Calculated properties

Calculations on InTiTaO<sub>6</sub> (space group #14) with r²SCAN yield a volume of 12 Å^3/atom.

Calculations on MgGa2Te4 (space group I-4) with DD-r2SCANH with spin-orbit coupling yield a calculated E<sub>g</sub> of 2.1 eV.